DFT results

Within HSE06, tetragonal Zn4Se3F2 (space group I41/amd, tetragonal) is found to have a theoretical band gap Eg of 3.0 eV. Within r2SCAN, monoclinic BaY2F8 (BYF) (space group C2/m, monoclinic) is found to have a V/N of 14 Å3/atom. orthorhombic TiTl2O3 (space group Cmcm, orthorhombic) was studied in r2SCANh, where its V/N equals 17 Å3/atom. The (211) surface of HfOs (space group Pm-3m) was studied in r2SCAN, where its work function equals 3.6 eV. triclinic Ga2CuSr2LiTe2O12 (space group P-1, triclinic) was studied in r2SCAN+U, where its theoretical band gap Eg equals 1.1 eV. orthorhombic ZrMg3Li2O6 (space group Fddd, orthorhombic) was studied in HSE06, where its theoretical band gap Eg equals 6.4 eV. Within RPBE, a (111)-oriented surface of cubic BeCo6Ta (space group Fm-3m, cubic) is found to have a H adsorption energy (RPBE) of -0.68 eV, a N adsorption energy (RPBE) of -0.95 eV and a difference in energy of adsorption (H minus N) at the GGA-RPBE level of 0.27 eV. Within r2SCAN, monoclinic ReAlO4 (space group C2/m, monoclinic) is found to have a formation energy from the elements of -2.4 eV per atom. monoclinic SnK3Po3 (space group P21/c, monoclinic) was studied in r2SCAN, where its r2SCAN high-frequency relative permittivity equals 6.37. A (10-10)-oriented surface of hexagonal RePtN2 (space group P63/mmc, hexagonal) was studied in PBEsol, where its surface energy equals 2.6 J m⁻². Au2TeO6 (space group P21/c) was studied in HSE06, where its theoretical direct band gap equals 1.60 eV. Within HSE06, trigonal V2Al4O9 (space group P-3c1, trigonal) is found to have a maximum local moment m_max of 1.53 μ_B, a volume magnetization μ0M of 0.00 T and an energy of the lowest non-ferromagnetic order relative to the ferromagnetic state of -2 meV per magnetic atom.